With LC-ωPBE-D3(BJ)/SMD//B3LYP-D4, we obtain for the aqueous cleavage of the Ge-Si bond of Ge(OSiH3)(SiH3)2-SiH3 (a cluster model of SiGe under its native oxide) by F⁻ (with 3 extra explicit water molecules and 1 M etchant, via an associative route) (remark: this method missed its lab check; no saddle was found, so a constrained structure stands in for it) a ΔG_TS1 relative to the sum of the isolated reactants (Ge–F bond making, T = 25 °C) of 53.4 kJ/mol.
Calculations on aqueous Ge-Sn scission with HF2⁻ as the etching species (GeH3-SnH3 cluster for GeSn) (3 extra explicit H2O, [etchant] = 1 M, direct route, no adduct) with r2SCAN-D4/SMD//B3LYP-D4 (remark: this method missed its lab check; no saddle was found, so a constrained structure stands in for it) yield a relative Gibbs free energy of TS1 (Ge-F bond making, Ge-Sn bond breaking, 25 °C, separated reactants = 0) of 115.2 kJ/mol and a Gibbs free energy of TS2 (Ge–O bond formation) relative to the separated reactants at 25 °C of 114.6 kJ/mol.
Calculations on the aqueous cleavage of the Si-O bond of SiF2-O in the ring SiF2O(SiH2O) (a cluster model of strained SiO2) by F⁻ (with 3 extra explicit water molecules and 1 M etchant, via an associative route) with PBE0-D3(BJ)/SMD//B3LYP-D4 (remark: this method missed its lab check; no saddle was found, so a constrained structure stands in for it; in ωB97M-V/SMD it lies below a neighboring minimum, so is no barrier from that side) yield a ΔG_TS1 relative to the sum of the isolated reactants (Si–F bond making, T = 25 °C) of 35.8 kJ/mol.
Calculations on the aqueous cleavage of the Si-O bond of Si(OSiH3)3-OH (a cluster model of SiO2) by water (3 further explicit waters, in pure water, associative path) with ωB97M-V/C-PCM//B3LYP-D4 (remark: this method missed its lab check; in ωB97M-V/SMD it lies below a neighboring minimum, so is no barrier from that side) yield a ΔG_TS1 relative to the sum of the isolated reactants (Si–O bond making, T = 25 °C) of 57.0 kJ/mol, a Gibbs free energy change from the isolated reactants to the second transition state (hydrogen transfer) at 25 °C of 83.6 kJ/mol, a G(TS3, H transfer) − G(isolated reactants) at 25 °C of 81.3 kJ/mol and a ΔG(TS4) vs. separated reactants (Si–O cleavage, 25 °C) of 51.7 kJ/mol.
With ωB97M-V/C-PCM//B3LYP-D4, we obtain for the reaction in which water breaks the Si-H bond of aqueous SiF3-H (associative pathway in pure water, 3 extra explicit H2O) (remark: this method missed its lab check; no saddle was found, so a constrained structure stands in for it; in ωB97M-V/SMD it lies below a neighboring minimum, so is no barrier from that side) a ΔG_TS1 relative to the sum of the isolated reactants (Si–O bond making, T = 25 °C) of 26.4 kJ/mol.
With r2SCAN-D4/SMD//B3LYP-D4, we obtain for aqueous-phase B–O bond scission by H2O, assisted by H3PO4, in the BF2–OSi(OH)3 cluster model of borosilicate glass (with 3 extra explicit water molecules and 1 M etchant, via an associative route) (remark: this method missed its lab check; no saddle was found, so a constrained structure stands in for it; in ωB97M-V/SMD it lies below a neighboring minimum, so is no barrier from that side) a ΔG_TS1 relative to the sum of the isolated reactants (B–O bond making, T = 25 °C) of 4.5 kJ/mol.
With PBE0-D3(BJ)/SMD//B3LYP-D4, we obtain for Si-Si bond oxidation by H2O2 in water (silicon cluster model SiH2(OH)-SiH(SiH3)2) (reactants plus 3 explicit H2O, etchant conc. 1 M, multistep oxidative route) (remark: this method missed its lab check; in ωB97M-V/SMD it lies below a neighboring minimum, so is no barrier from that side) a G(TS1) − G(separated reactants) for Si–O bond formation with H transfer at 25 °C of 64.3 kJ/mol.
Calculations on the aqueous cleavage of the Si-O bond of Si(OH)3-OSiH3 (a cluster model of SiO2) by water (helped by NH4⁺) (with 3 extra explicit water molecules and 1 M etchant, via an associative route) with LC-ωPBE-D3(BJ)/SMD//B3LYP-D4 (remark: this method missed its lab check; in ωB97M-V/SMD it lies below a neighboring minimum, so is no barrier from that side) yield a G(TS1) − G(separated reactants) for Si–O bond formation with H transfer at 25 °C of 78.3 kJ/mol, a Gibbs free energy change from the isolated reactants to the second transition state (hydrogen transfer) at 25 °C of 83.4 kJ/mol and a Gibbs energy ΔG of the Si–O bond-breaking transition state TS3 at 25 °C referenced to infinitely separated reactants of 84.0 kJ/mol.
Calculations on the aqueous cleavage of the Si-O bond of SiF3-OSO2OH (a cluster model of SiO2 in sulfuric acid) by OH⁻ (with 3 extra explicit water molecules and 1 M etchant, via an associative route) with r2SCAN-D4/SMD//B3LYP-D4 (remark: this method missed its lab check; no saddle was found, so a constrained structure stands in for it; in ωB97M-V/SMD it lies below a neighboring minimum, so is no barrier from that side) yield a ΔG_TS1 relative to the sum of the isolated reactants (Si–O bond making, T = 25 °C) of -136.7 kJ/mol.
With r2SCAN-D4/SMD//B3LYP-D4, we obtain for Ge-Ge bond cleavage by F⁻ in the germanium cluster model GeH2(OH)-GeH3 in water (with 3 extra explicit water molecules and 1 M etchant, via an associative route) (remark: this method missed its lab check; no saddle was found, so a constrained structure stands in for it) a ΔG_TS1 relative to the sum of the isolated reactants (Ge–F bond making, T = 25 °C) of 101.1 kJ/mol.
With PBE0-D3(BJ)/SMD//B3LYP-D4, we obtain for HF-induced Ge-Ge bond breaking in Ge(GeH3)F2-GeH3 (a germanium cluster model) in water (3 extra explicit H2O, [etchant] = 1 M, direct route, no adduct) (remark: this method missed its lab check; the vibrations don't confirm a saddle) a Gibbs energy of the first transition state relative to the separated reactants (Ge-F forms, Ge-Ge breaks and 2 H transfers, 25 °C) of 149.5 kJ/mol.
With PBE0-D3(BJ)/SMD//B3LYP-D4, we obtain for aqueous Ga-As scission with OH⁻ as the etching species (Ga(OH)2(H2O)-AsH2 cluster for GaAs) (4 extra explicit H2O, [etchant] = 1 M, hydrolysis pathway) (remark: this method missed its lab check; no saddle was found, so a constrained structure stands in for it; includes the metal's uptake of water; the metal may hold too few waters) a relative Gibbs free energy of TS1 (Ga-O bond making, Ga-As bond breaking, 25 °C, separated reactants = 0) of 29.9 kJ/mol.